At the rev-vdW-DF2 level, MoCl adsorbed on Mo(110) precovered with 7.1 Cl per nm² (1.12 nm² cell) shows a shortest bond from adsorbate Mo to surface Mo of 2.44 Å and a Mo-Cl bond length within the adsorbate of 2.31 Å.